Calculated properties

According to r²SCAN+rVV10, HgGaSeBr (space group P3m1) has an EFG V_zz (Hg) of 0.88 ×10²¹ V/m², an EFG asymmetry parameter η at the Hg site of 0.00, a modulus of the mercury nuclear quadrupole coupling e²Qq/h of 8.19 MHz and a highest ν_NQR(Hg) of 4.09 MHz.